Calculated properties

CdTe (110) [F-43m]/Si (110) [Fd-3m] by r²SCAN+rVV10 → W_sep 1.30 J/m^2, minimum distance across the interface d_min 2.48 Å, interface dipole Δ -0.69 eV
monolayer SnS on Cu3Au(111) by r²SCAN+rVV10 → unrelaxed W_sep 0.927 J/m^2, interlayer distance 2.583 Å, contact work function 5.088 eV, vacuum level shift on adding the 2D layer -0.863 eV
La3Se4/N-terminated diamond (001) Schottky junction by r²SCAN with HSE06 band edges (remark: this method failed its lab check) → Schottky barrier Φn 3.46 eV, Schottky barrier Φp 1.83 eV
Nd0.7Al0.3O1.5/GaN gate stack by r2SCAN (remark: a learned potential made the glass) → insulator mass density ρ 5.798 g/cm3, ε_inf (insulator) 3.732
SnNb2O6 (100) [C2/c]/Ga2O3 (01-12) [R-3c] junction by r²SCAN+rVV10 with HSE06 band edges → valence-band offset (SnNb2O6 minus Ga2O3) 2.32 eV, conduction-band offset (SnNb2O6 minus Ga2O3) 0.16 eV
CuZn (110) bonded to Ta2O5 (100) by r²SCAN+rVV10 → interfacial distance 2.07 Å
Fd-3m Si(111) on R-3c IrF3(0001) by r²SCAN+rVV10 with HSE06 band edges → valence-band offset (Si minus IrF3) 1.65 eV, conduction-band offset (Si minus IrF3) -0.47 eV
La2Si2O7 (001) [P2_1/c]/Pt (100) [Fm-3m] by r²SCAN+rVV10 (remark: this method missed its lab check) → high-frequency relative permittivity ε∞ of the film normal to the interface 3.27